trigonal ordered VS1.5Te0.5 in P3m1 by rSCAN → DOS within ~0.2 eV of E_F 0.520 states/eV per atom, spin polarisation of the electronic states near the Fermi level 83.34 %, maximum local spin moment 1.402 Bohr magnetons